{"compound": "Hf3Mo2Ir3", "space_group": "No. 193", "method": "a learned potential, which relaxed it where DFT didn't", "MLFF-relaxed volume [Å^3/atom]": 17.26, "E_form (relaxed and evaluated with an ML potential) [eV per atom]": -0.610, "distance to the convex hull for the structure optimised solely with a machine-learnt potential [meV per atom]": 130}
{"compound": "NaCrTe3", "space_group": "No. 63", "method": "DFT-PBE", "enthalpy of formation [eV per atom]": -0.30}
{"compound": "Ta4CoSi", "space_group": "No. 124", "method": "DFT-r2SCAN", "total magnetic moment per atom [μ_B/atom]": 0.00}
{"compound": "PbMn2O3(CO3)", "space_group": "No. 1", "method": "DFT-HSE06", "HSE06 band gap [eV]": 2.55}
{"compound": "Cs2Sr2(O2)3", "space_group": "No. 176", "method": "DFT-HSE06", "calculated band gap [eV]": 3.71}
{"compound": "Ba2Sb", "space_group": "I422", "method": "DFT-r2SCAN", "V/N [Å^3/atom]": 44.0}
{"compound": "Na2WTcO6", "space_group": "P2/c", "method": "r²SCAN+U", "calculated density [g cm⁻³]": 6.22, "signed distance to the hull of all other phases (positive above) [meV per atom]": 13}
{"compound": "AgAlP2Se6", "space_group": "P-31c", "system": "gap: G0W0, wavelength: 475, thickness: 500", "method": "r²SCAN+rVV10 with independent particles and G0W0's gap", "polarization anisotropy of the absorption onset [eV]": 0.03, "linear absorption coefficient at a wavelength of 475 nm [per μm]": 0.23, "maximum theoretical power conversion efficiency (PCE) of a solar absorber layer 500 nm thick [%]": 6.9, "ion-clamped dielectric constant within the independent-particle approximation (IPA)": 7.64}
{"compound": "Ca2MgP2", "space_group": "Cmc21", "method": "DFT-r2SCAN", "enthalpy of formation [eV per atom]": -1.25}
{"compound": "lithium metaborate", "space_group": "No. 122", "method": "TASK", "calculated offset of the lowest direct gap above the band gap from the TASK meta-GGA [eV]": 0.14}
{"compound": "La4NiSb4", "space_group": "No. 71", "method": "DFT-r2SCAN", "V/N [Å^3/atom]": 31.6}
{"compound": "BaSrSn", "space_group": "No. 129", "method": "DFT-r2SCAN", "calculated density [g cm⁻³]": 4.45, "signed distance to the hull of all other phases (positive above) [meV per atom]": 47, "energy of cohesion [eV per atom]": 3.11}